compound  symmetry  case  method  remark  result
MgO  Fm-3m  B on Mg's site next to F on O's site, charge -1, spin 1/2, about Cs symmetry, nucleus: Mg with 5 O at 2.02 to 2.42 Å and 1 B at 2.25 Å, 2.25 Å from the atom with the most spin  PBEsol on HSE06 geometries  -  C$_Q$(²⁵Mg) -10.4 MHz; atomic spin population (Voronoi partitioning) 0.080 electrons
transition state in the aqueous cleavage of the Si-N bond of Si(CH3)3-NHSiH3 (a cluster model of SiCN) by HF2⁻ with NH4⁺  -  3 further explicit waters, etchant at 1 mol/L, its parts already together, direct path with no adduct; at this point: Si-F forms and Si-N breaks  ωB97M-V/SMD//B3LYP-D4  -  Si-N Wiberg bond order (bond to the leaving group) 0.52; intrinsic atomic orbital partial charge on the central silicon atom 1.48 e; q$_{IAO}$(leaving N) -0.94 e; Wiberg index of the developing Si···F bond 0.11
the aqueous cleavage of the Ge-Ge bond of Ge(GeH3)3-GeH3 (a cluster model of germanium) by acid hydrolysis with H3O⁺  -  3 further explicit waters, etchant at 1 mol/L, direct path with no adduct  ωB97M-V/C-PCM//B3LYP-D4  this method missed its lab check; the change with temperature is unreliable; ωB97M-V's barriers for Ge and SiGe are far above those from measured etch rates  per-bond log10 TST rate (rate in s⁻¹) for 1 M etchant at T = 80 °C -22.0; per-bond log10 TST rate (rate in s⁻¹) for 1 M etchant at T = 160 °C -17.2
BN  #216  Mg-Mg pair (Mg$_{\mathrm{B}}$–Mg$_{\mathrm{B}}$), charge -1, spin 1/2, about C2v symmetry, nucleus: N with 2 B at 1.46 Å and 2 Mg at 1.86 Å, with the most spin  DFT-HSE06  -  a$_{iso}$(¹⁴N) 19.3 MHz; axial part b of the ¹⁴N hyperfine interaction (A∥ = a$_{iso}$ + 2b) 30.6 MHz; atomic spin population (Voronoi partitioning) 0.556 electrons; N$_s$↑ − N$_s$↓ in the atom's PAW sphere 0.015 electrons; net p-electron spin within the atom's projector augmented-wave sphere 0.409 electrons
H interstitial near the polar-face interfaces of SiO$_2$ on 4H-SiC, model 3  -  5.0 Å into the amorphous SiO$_2$ from interface 1, the Si face, (0001), of 4H-SiC against SiO$_2$, bonded to 1 O at charge +1, bonded to 1 Si at charge -1  DFT-HSE06  one site in one model; this method missed its lab check  A$_{iso}$(1H) of the atom with the highest spin population, q = 0 1457.2 MHz
zinc-blende GaSb  #216  Y substituting for Ga, q = 0, Y displaced into an interstitial–vacancy-like geometry, n$_{def}$ = 1 × 10²⁰ cm⁻³  r2SCAN + T-matrix and Boltzmann transport  this method missed its lab check  κ$_{ph}$ at 300 K for a 20 nm phonon-boundary scattering length 2.71 W m-1 K-1; κ$_{ph}$ at 300 K for a 100 nm phonon-boundary scattering length 4.32 W m-1 K-1; κ$_{ph}$ at 300 K for a 1000 nm phonon-boundary scattering length 6.82 W m-1 K-1
gas-phase dissociation NbF5(NCMe) → NbF4(NCMe) + F  -  NCMe: acetonitrile  PBE0-D3(BJ)//ωB97X-D3(BJ)  not checked against measurements  D_0 5.15 eV
monoclinic ZrO2  P21/c  As on Zr's site, net spin 1 μB at charge 0 and 0 μB at charge -1  DFT-r2SCAN  one charge is never the lowest (negative U)  ΔQ in the one-dimensional configuration coordinate diagram (0/-1) 2.05 amu^½ Å; maximum atomic displacement between charge states 0 and -1 0.24 Å